DFT results

compound	symmetry	case	functional	result
Cd<sub>3</sub>SnPb<sub>2</sub>As<sub>3</sub>Sb<sub>3</sub>	No. 8	-	PET-MAD-S 1.6 (machine-learned potential)	Voigt–Reuss–Hill shear modulus 15.85 GPa; polycrystalline Young's modulus (Hill) 42.27 GPa; VRH Poisson's ratio 0.333; longitudinal wave velocity of the polycrystalline aggregate 3.186 km/s; transverse acoustic velocity v<sub>T</sub> in polycrystalline form 1.594 km/s; Debye temperature derived from elastic moduli 167.0 K
MoSn2S2Se4	P3m1	at 3 GPa	rev-vdW-DF2	volume 21.5 Å³ per atom
La<sub>2</sub>AsN	No. 227	-	MACE-MPA-0+D3(BJ) (machine-learned potential)	bulk modulus B<sub>0</sub> 78 GPa
Ta5NbC3	P31m	on the lattice of Hf5NbC3	r²SCAN+D3(BJ)+SOC	calculated energy gap 0.00 eV